First-principles data

compound; symmetry; case; theory; remark; result
Cl1 Mn2 P1; P4mm, no. 99; -; TPSS; doubtful; density of states within about 0.4 eV of the Fermi level 0.293 states/eV per atom
Mo2 Nb2 S1 Se7; P3m1, no. 156; -; GFN1-xTB (tight binding); -; density of states within about 0.4 eV of the Fermi level 0.543 states/eV per atom
S5 Se3 Sn1 Ta1 W2; P3m1, no. 156; +0.8% biaxial strain in the (0001) plane; rev-vdW-DF2; doubtful: the result may owe much to the strain of another method's geometry; density of states within about 0.4 eV of the Fermi level 0.327 states/eV per atom
Au7 Rb4 Sn2; R3̄m, no. 166; +2.25% biaxial strain in the (11-20) plane; PW91; -; density of states within about 0.4 eV of the Fermi level 0.265 states/eV per atom
Mo1 O9 Se2; Cmmm, no. 65; at 6 GPa; DFT (PBEsol); doubtful; density of states within about 0.4 eV of the Fermi level 0.207 states/eV per atom
Al2 La3 O9 Ti1; Cmmm, no. 65; +1.6% biaxial strain in the (001) plane, other dimensions held; r2SCAN meta-GGA; -; "density of states within about 0.4 eV of the Fermi level 0.198 states/eV per atom; spin polarisation near the Fermi level 67.34 %; largest spin moment on one atom 0.720 μB; energy relative to the unstrained cell 7.868 meV/atom; mean in-plane stress, positive in tension 6.925 GPa"
Ta5W5N12; P321; -; DFT (PBE); -; density of states within about 0.4 eV of the Fermi level 0.358 states/eV per atom
Sb2 Se1; Cmce, no. 64; at 6 GPa; DFT (PBEsol); -; density of states within about 0.4 eV of the Fermi level 0.472 states/eV per atom
As1 Nb3 P2; Cm, no. 8; -1% biaxial strain in the (010) plane; DFT (PBEsol); doubtful: the average over energy may be far from the value at the Fermi level itself, and can even change the other way; density of states within about 0.4 eV of the Fermi level 0.268 states/eV per atom
S3 Se5 Ti2 W2; Pm, no. 6; -; PBE+D3(BJ); -; density of states within about 0.4 eV of the Fermi level 0.562 states/eV per atom
Mo3 S5 Se3 Ta1; Pm, no. 6; -1.5% uniaxial strain along [001]; PBE+rVV10L; -; density of states within about 0.4 eV of the Fermi level 0.231 states/eV per atom
MgMn4O8; F-43m; -; DFT-LDA; -; "density of states within about 0.4 eV of the Fermi level 0.428 states/eV per atom; spin polarisation near the Fermi level -58.03 %; largest spin moment on one atom 2.618 μB"